Calculated properties

Within DFT-r2SCAN, an In atom (bonded to 5 O; 3.12 Å from the defect) at an O vacancy (charge +2; the missing O was bonded to 2 In and 2 Zn; nearest metals Zn at 2.3 Å, Zn at 3.1 Å, In at 3.1 Å and In at 3.2 Å) in low-density a-InGaZnO$_4$ (ρ = 5.24 g/cm³) (remark: not checked against measurements; a learned potential made the glass; without the cell's charged background, about 0.2 eV higher per unit of positive charge; with the core hole its sign may differ) is found to have an initial-state In 1s binding-energy shift (relative to its element's mean in the defect-free film) of 0.73 eV and an initial-state In 1s binding-energy shift (relative to the same atom without the defect) of -0.38 eV.